## Mg3HfZr2Ni6 (Immm, orthorhombic)
r2SCAN results
average bond length from Hf to its 8 closest atoms: 2.666 Å

## Mg3Hf2TiIr3Al3 (Imm2, orthorhombic)
r2SCAN results
average bond length from Hf to its 8 closest atoms: 2.775 Å